DFT results

Compound & Symmetry & Method & Remark & κ$_{L}$,max/κ$_{L}$,min (r2SCAN+U, 300 K) & Lattice thermal conductivity along the least conductive direction at 300 K (r2SCAN+U) [W m⁻¹ K⁻¹] & Average lattice thermal conductivity at 300 K from the Boltzmann transport equation with r2SCAN+U [W m⁻¹ K⁻¹] \\
\hline
YCrO$_{3}$ & Pnma, #62 & Boltzmann equation in r2SCAN+U & without scattering by spins & 1.02 & 9.52 & 9.60 \\
HfWO4 & I41/amd & Boltzmann equation in r2SCAN+U & without scattering by spins & 1.04 & 14.62 & 15.01 \\
AgNiF$_{5}$ & C2/c, #15 & Boltzmann equation in r2SCAN+U & without scattering by spins & 1.95 & 1.36 & 2.21 \\
trirutile Cr$_{2}$WO$_{6}$ & - & Boltzmann equation in r2SCAN+U & without scattering by spins & 1.09 & 25.87 & 26.63 \\